First-principles data

Formula  Case  Theory  Remark  ⁶⁷Zn C_Q [MHz]  Asymmetry parameter of the nuclear quadrupole interaction
amorphous InGaZnO4 of low density (5.53 g/cm³)  Zn atom (bonded to 4 O at 1.92 to 2.07 Å), defect-free, quenched sample 7  r²SCAN  such values missed their lab check; a learned potential made the glass  20.6  0.81